Calculated properties

Within r2SCAN+U, the (100) surface of TaMo2O6 (P42nm) (ending in 3 O over TaMo2, from the bulk band edges) is found to have an ionization energy of 6.21 eV.